DFT results

HSE06 ΔSCF on r2SCAN+rVV10 geometries predicts that a C atom (in C2H6NSi; bonded to 2 H, N and Si) of the adsorbed product of the step O-SiH(NMe2)2* → O-SiH(NMeCH2)* + HNMe2 (earlier: SiH(NMe2)3 binds at O-H and loses NMe2 as HNMe2) on amorphous SiO2 with 4.1 OH per nm² (coverage 0.69 per nm²) (remark: not checked against measurements; one small patch, and a learned potential made the glass; the surface is metastable, as it has a lower form; the product may have lower forms) has a C 1s BE shift relative to C coordinated to 3 H and one N in tris(dimethylamino)silane (TDMAS) vapor of -0.24 eV.